First-principles data

TiTaC₂ [No. 123]; DFT-PBEsol; unit cell dimension a 3.095 angstrom; c 4.368 angstrom; D_calc 10.04 g/cc; ⟨d_NN⟩ 2.184 angstrom; shortest interatomic distance d_min 2.184 angstrom
GeSi₇ [No. 146], gallium substitutional on germanium, 1 in 4; DFT (LDA) (remark: doubtful: it includes the strain energy of another functional's geometry); substitution energy E_sub 0.14 eV
MgCdCl₄ [No. 12]; PBE+D3(BJ); mean spacing of neighbouring layers 5.864 angstrom
Hf₂SSe₃ [No. 12], atomically thin sheet, 1 layer; DFT-r2SCAN (remark: doubtful: it includes the strain energy of another functional's geometry); formation enthalpy -1.60 eV atom⁻¹
PdPtSi₂ [No. 31], neutral silicon vacancy (site 2 of 2), under +1.6% of biaxial strain in the (001) plane (on the ordered crystal's own axes), 32-atom cell, from the pure elements; DFT-PBE (remark: doubtful: it includes the strain energy of another functional's geometry); E_form 0.81 eV
TiZrSr₂O₆ [No. 87]; rigid-ion Morse (force field); volume per atom 13.1 Å^3/atom
Zn₂SeTe(112̄0) surface [No. 160], 6.3 Å film; DFT (LDA); electron affinity (EA) 3.89 eV
AlCo₂Ir(010) surface [No. 71], 8.2 Å film; DFT-PBEsol; magnetic moment 0.82 Bohr magnetons per atom